{"formula": "wurtzite AlN", "case": "vacant N site (Va_N), most stable geometry for each charge state", "xc": "HSE", "remark": "the spin is unsure; not checked against measurements", "(-1/0) defect level above the top of the valence band [eV]": 4.77, "pressure coefficient of ε(0/-1) − E_V [meV/GPa]": 10, "∂(E_CBM − ε(0/-1))/∂P [meV/GPa]": 33}
{"formula": "alpha-Si3N4", "sg": "P31c", "case": "Re on Si's site, on the 6c site with 4 N neighbours at a mean 1.74 Å", "xc": "DD-RSH-CAM", "remark": "a charge may not be stable; the carriers may be the host's own", "most positive stable charge state [e]": 3}
{"formula": "a-Al2O3 slab with 7.2 surface OH per nm²", "case": "reaction MoOF4 → MoOF3* + F* at a full inhibitor layer of (dimethylamino)trimethylsilane (bound by SiMe3(NMe2) + H* → SiC3H9* + C2H7N; 2.7 per nm²), in-plane cell area 1.11 nm²", "xc": "r2SCAN+rVV10", "remark": "not checked against measurements; from a constrained structure, not a true saddle; one patch of a glass that a learned potential made; the slab has a lower form", "E_TS relative to the separated reactants [eV]": 0.30, "E_a from the adsorbed state [eV]": 1.11, "TS energy on the inhibited surface relative to that on the uninhibited surface, each at its best site [eV]": 0.99}
{"formula": "monoclinic CrP2", "sg": "C2/m, #12", "case": "r²SCAN geometry, b < c < a setting", "xc": "HSE", "product of bulk resistivity and electron mean free path ρ_0λ (constant λ, conductivity averaged over directions) [×10⁻¹⁶ Ω m²]": 55.2}
{"formula": "Ru(0001) (clean surface)", "case": "reaction [C4H11O3P]* + Ru(PhEt)(Et-chd) → [C4H11O3P]Ru(PhEt)* + Et-chd (Ru(PhEt)(Et-chd) = (1-ethyl-1,4-cyclohexadiene)(ethylbenzene)ruthenium) at a full inhibitor layer of butylphosphonic acid (bound by BuPO3H2 → PC4H10O3* + ½ H2; 5.7 per nm²), less one molecule per cell,, in-plane cell area 1.57 nm²", "xc": "rev-vdW-DF2//r2SCAN+rVV10", "remark": "not checked against measurements; from a constrained structure, not a true saddle; the reference layer relaxed to a lower form", "E_TS relative to the separated reactants [eV]": 4.35, "E_a from the adsorbed state [eV]": 5.01}
{"formula": "Mo(110) with one threefold-site O atom per two top-layer Mo atoms (2×1 periodicity)", "case": "C atom (bonded to 2 O and C) of intact adsorbed acetic acid, surface concentration Γ = 0.89 nm⁻²", "xc": "PBEsol ΔSCF on r2SCAN+rVV10 geometries", "remark": "not checked against measurements", "work-function-corrected C 1s BE shift (adsorbate-free surface Φ added) relative to C bonded to 2 O and C in gas-phase AcOH [eV]": -2.42}
{"formula": "cubic Si", "sg": "Fd-3m, #227", "case": "Si knock-on, T = 0 K, 144 atoms, CN = 4 (Si), initial velocity along [-1 0.19 0], 47° off the PKA→bonded neighbor vector, impact parameter b = 1.5 Å to Si 4.3 Å ahead", "xc": "r2SCAN molecular dynamics", "maximum kinetic energy of any atom other than the PKA at a recoil energy of 22.6 eV [eV]": 3.7, "maximum kinetic energy of any atom other than the PKA at a recoil energy of 24.8 eV [eV]": 4.4}
{"formula": "Cu", "sg": "Fm-3m", "case": "free-standing 1.24 nm thick (111) film, 6 atomic layers", "xc": "r²SCAN", "remark": "this method missed its lab check on elements' work functions", "WF [eV]": 4.83}
{"formula": "a-HfO2/a-InGaZn4O7 interface with a nearby oxygen vacancy", "case": "6.6 Å into the amorphous InGaZn4O7 from interface 2, total charge +1, reaction: H in the O vacancy → the vacancy + H on a nearby anion", "xc": "r²SCAN", "remark": "one path at one site in one model; an end point may not be fully relaxed; the path dips below its start; the products have a lower arrangement; not checked against measurements", "reaction energy, ΔE [eV]": 0.36}
{"formula": "adsorbate-free NiO(100)", "case": "reaction Ni* + 2 Hacac(g) → Ni vacancy holding 2 H + Ni(acac)2(g) at a top Ni atom (originally bonded to 5 O), 1.38 nm² slab cell", "xc": "rev-vdW-DF2//r2SCAN+rVV10", "remark": "r2SCAN+rVV10 missed its lab check on which materials etch; another spin state is close in energy", "overall reaction energy, normalised to the number of atoms removed [eV]": -0.70}
{"formula": "amorphous phase of InGaZnO4 (3 K/ps quench)", "case": "24 In atoms, sample 8, generated by quenching, no defect introduced", "xc": "HSE06 on r2SCAN geometries", "remark": "such values missed their lab check, which had only other elements; a learned potential made the glass", "¹¹⁵In C_Q magnitude averaged over all sites [MHz]": 239, "average magnitude of C_Q(¹¹⁵In) for the 9 In atoms bonded to 5 O [MHz]": 241, "average magnitude of C_Q(¹¹⁵In) for the 15 In atoms bonded to 6 O [MHz]": 238}
{"formula": "orthorhombic Pca2_1 Hf0.5Zr0.5O2 with Ga and Sc on 6.25% and 6.25% of the cation sites and compensating V_O on 3.12% of the O sites", "case": "zero stress, single Hf14Zr14Ga2Sc2O62 SQS, homogeneous polarization switching via Pbcm, O ions crossing the cation planes", "xc": "r2SCAN+rVV10", "remark": "not checked against measurements; a more distorted form of the stress-free polar phase is lower; includes an atom's hop to another site", "energy barrier for polarization reversal [meV per formula unit]": 136.9, "total energy change on polarization reversal with the dopant configuration frozen [meV per formula unit]": 8.8, "ferroelectric polarization P_s along c, half of the total reversal 2P_s [μC/cm²]": 73.6}
{"formula": "the gas-phase reaction SiCl3(acac) → SiCl2(acac) + Cl", "case": "acac: acetylacetonato", "xc": "CCSD(T)//PBE0-D3(BJ)", "BDE_298 [kJ mol⁻¹]": 267.5}
{"formula": "hexagonal LaNiZn", "sg": "P-62m, #189", "case": "crystal structure from r2SCAN", "xc": "LAK + Boltzmann transport with a constant mean free path", "remark": "the same calculation in r2SCAN missed its lab check", "295 K Hall concentration (unsigned, from the mean Hall coefficient) [×10²² cm⁻³]": 15.2, "μ_Hall/ℓ (T = 295 K, MFP ℓ in nm) [cm2/V·s]": 0.271}
{"formula": "pseudomorphic Cu/Ag(110)", "xc": "rev-vdW-DF2", "remark": "the same calculation in r2SCAN+rVV10 missed its lab check on wetting", "ΔE per atom for adding monolayer 1 from unstrained bulk metal (< 0 for wetting) [eV]": 0.43, "formation energy of the first monolayer per unit area, from the bulk metal and the bare substrate [J/m2]": 0.58, "E_b(1 ML) = (E_slab + N E_atom − E_ML/slab)/N [eV]": 3.16, "first-monolayer subsurface energy relative to the surface overlayer, per atom (negative if burial is favoured) [eV]": -0.02}
{"formula": "AlMe3 adsorbed on GaN(0001), with three Cl for every four top Ga atoms", "case": "not dissociated, surface concentration 0.95E14 cm-2", "xc": "rev-vdW-DF2//r2SCAN+rVV10", "remark": "not checked against measurements; the slab has an unscreened polarization field; at best metastable, as a reacted form is lower in r2SCAN+rVV10; a bond of the surface opens", "adsorption energy relative to half a TMA dimer in the gas phase [eV]": -0.21}
{"formula": "H transfer to the surface, AlH2(N(CH3)3)* → AlH(N(CH3)3)* + H*, on W(110)", "xc": "harmonic transition-state theory on optB88-vdW//rev-vdW-DF2", "remark": "the same calculation in rev-vdW-DF2 missed its lab check on barriers", "log10(k_f/s⁻¹) at 200 °C": 12.2, "log10(k_f/s⁻¹) at 300 °C": 12.4, "log10(k_f/s⁻¹) at 400 °C": 12.6, "lg(k_rev/s⁻¹) at 300 °C, site-normalised, unit coverages": 10.9}
{"formula": "clean (100) surface of TiN", "case": "reaction MoOCl4 → MoOCl3* + Cl* at a full inhibitor layer of butylphosphonic acid (bound by BuPO3H2 → PC4H10O3* + ½ H2; 5.6 per nm²), supercell area 1.78 nm², p_gas = 10 Pa", "xc": "transition-state theory on r2SCAN+rVV10", "remark": "not checked against measurements; a surface atom is drawn up, over an unknown barrier; each molecule is taken to wait as the bound ion; from a constrained structure, not a true saddle; its electronic state is in doubt; with estimated vibrations", "log10 of the reactive sticking coefficient at 400 °C": -40.8}
{"formula": "a-SiO2 slab with 4.1 surface OH per nm²", "case": "aniline adsorbed, in-plane cell area 1.45 nm²", "xc": "transition-state theory on optB88-vdW//r2SCAN+rVV10", "remark": "not checked against measurements; one patch of a glass that a learned potential made; the slab has a lower form", "Arrhenius desorption activation energy of the intact molecule at 250 °C [eV]": 1.20, "log10 of the molecular desorption rate constant in s⁻¹ at 150 °C": 3.1, "log10 of the molecular desorption rate constant in s⁻¹ at 250 °C": 5.8, "log10 of the molecular desorption rate constant in s⁻¹ at 350 °C": 7.7, "log10 of the molecular desorption rate constant in s⁻¹ at 450 °C": 9.0}
{"formula": "adsorbate-free InAs(110)", "case": "reaction Zn (adatom) + In (top layer) → Zn (top layer) + In (adatom) (an adatom's exchange into the top layer), in-plane supercell area 1.57 nm²", "xc": "RPBE//r2SCAN+rVV10", "remark": "not checked against measurements", "E_rxn [eV]": -0.32}
{"formula": "second intermediate state on the reaction path for Si–O bond rupture by HF in water-solvated SiF3-OSi(OH)2F (cluster model for SiO2)", "case": "3 further explicit waters, etchant at 1 mol/L, associative path; at this point: adduct", "xc": "B3LYP-D4/C-PCM", "distance between the central Si and the leaving O [Å]": 1.708}
{"formula": "step in which adsorbed CH2C(O)CHC(CH2)O and adsorbed O react to give adsorbed CH2C(O)CHC(CH)O and adsorbed OH on Rh(111)", "xc": "optB88-vdW//rev-vdW-DF2", "remark": "not checked against measurements", "reaction energy relative to isolated adsorbed species, without coadsorbate interactions [eV]": 0.88}
{"formula": "Hf0.5Zr0.5O2 (polar orthorhombic, Pca2_1) with Ca on 3.12% of cation sites and O-site vacancies of which 1.56% of O sites are compensating and 1.56% uncompensated", "case": "fully relaxed, one Zr16Hf15CaO62 SQS, uniform switching through the tetragonal P4_2/nmc structure", "xc": "r²SCAN", "remark": "the same calculation in r2SCAN+rVV10 missed its lab check; real films switch at far lower fields", "forward intrinsic coercive field (maximum-slope estimate from the switching path) [MV/cm]": 9.0, "E_c,int from the path's maximum slope, backward direction [MV/cm]": 8.5}
{"formula": "Al(CH3CH(CH2)CH3)2(CH2CHCH2) adsorbed on Al/Co-terminated CoAl(110)", "xc": "r2SCAN+rVV10//rev-vdW-DF2", "remark": "the same calculation in rev-vdW-DF2 missed its lab check; a bond is so stretched that an adsorbate may be little more than its pieces; the program warned about an electronic state; some starts fell apart, so it may be short-lived; the slab's lower magnetic state isn't used", "E_ad (negative = bound) [eV]": -3.45, "formation energy referenced to solid Al and gas-phase CH4 and H2 [eV]": 6.00}
{"formula": "polar orthorhombic (Pca21) Hf0.5Zr0.5O2 with In on 12.5% of the cation sites and Nb on 12.5% of the cation sites", "case": "stress-free, one quasi-random Hf12Zr12In4Nb4O64 cell, uniform polarization reversal with oxygen crossing the cation planes, through Pbcm", "xc": "GGA-PBEsol", "remark": "the same calculation in r2SCAN+rVV10 missed its lab check; real films switch at far lower fields", "forward intrinsic coercive field (maximum-slope estimate from the switching path) [MV/cm]": 16.4, "E_c,int from the path's maximum slope, backward direction [MV/cm]": 15.0}
{"formula": "an O vacancy in a stack of amorphous ZrO2 between TiN(001) electrodes with 5.2 more O per nm²", "case": "5.9 Å from the electrode's outer plane at interface 2, in the amorphous ZrO2, at a site bonded to 4 Zr, 8.6×10¹³ per cm²", "xc": "LAK", "remark": "one site in one model", "charge state at the electrode Fermi level [e]": 2, "ΔN_Bader of the electrode due to the defect (positive for electrons gained)": 0.71}
{"formula": "SiF2 on clean NiAl(110)", "case": "not dissociated, surface concentration 1.08E14 cm-2", "xc": "r2SCAN+rVV10", "surface preparation energy (distortion to the adsorption geometry) [eV]": 0.22, "E(adsorbate in adsorbed geometry) − E(relaxed free adsorbate) [eV]": 0.00, "interaction energy between the deformed adsorbate and the deformed surface [eV]": -2.76, "nonlocal vdW term of the adsorption energy [eV]": -0.22, "change in zero-point vibrational energy on adsorption [eV]": 0.06, "highest harmonic wavenumber of the adsorbate [cm-1]": 865}
{"formula": "indium zinc oxide (amorphous, 1 In per 1 Zn)", "case": "O atom (bonded to 1 In and 3 Zn at 1.90 to 2.18 Å), sample 2, generated by quenching, no defect introduced", "xc": "LAK on r2SCAN geometries", "remark": "such values missed their lab check; a learned potential made the glass", "¹⁷O quadrupole coupling constant (C_Q) [MHz]": 1.31}
{"formula": "perovskite-structured LaScO3", "case": "P21/m phase, (001) film, biaxial strain of -3%", "xc": "r2SCAN+rVV10", "remark": "not checked against measurements", "normalized projection of the VBM onto O atoms": 0.96, "Sc contribution to the conduction band minimum": 0.58, "La contribution to the conduction band minimum": 0.37, "O contribution to the conduction band minimum": 0.05}
{"formula": "organosilicate glass (SiCOH) with two methyl groups to three Si (modelled as Si27C18O45H54)", "case": "reaction Si-CH3 + CH3OH → Si-OCH3 + CH4 of one molecule with one Si-CH3 bond, at one 1.85 Å bond picked as typical, with the attacked Si bonded to 3 O and 1 C, and the leaving C to 3 H and 1 Si at angles of 111°, 111° and 111° to the bond", "xc": "PBE0-D3(BJ) on r2SCAN+rVV10 geometries", "remark": "barely checked against measurements; the glass is a bond-switching model; probably about 0.2 eV too low, to judge by coupled cluster on molecules", "E_TS (vs. free gas + empty glass) [eV]": 1.93, "reaction barrier measured from the molecule's most stable state beside the bond [eV]": 2.32}
{"formula": "cubic Pt", "sg": "Fm-3m, #225", "case": "F interstitial (F_i), most stable position, F coordination: 4 Pt, F source: F2(g)", "xc": "PBEsol on rescaled r2SCAN geometries", "remark": "not checked against measurements; run without spin, though r2SCAN would give the crystal moments", "energy of solution ΔE_sol (ZPE not included) [eV]": 2.85, "heat of solution with the ZPE correction calculated in r2SCAN [eV]": 2.87}
{"formula": "dissociative electron attachment to gas-phase AlBr3(C2H4) yielding AlBr2(C2H4)⁻ + Br", "xc": "ωB97M-V//ωB97X-D3(BJ)", "remark": "not checked against measurements", "thermodynamic energy threshold E_thr at 0 K [eV]": 1.43}